Calculated properties

Formula, Case, Functional, Combined contribution of all lanthanum atoms to the net spin magnetisation [electrons], Combined contribution of all oxygen atoms to the net spin magnetisation [electrons]
hexagonal La2O3, "oxygen divacancy, charge -2, spin 1, on the O site with 6 La at a mean 2.73 Å and the O site with 4 La at a mean 2.39 Å, about Cs symmetry", HSE06, 1.32, 0.68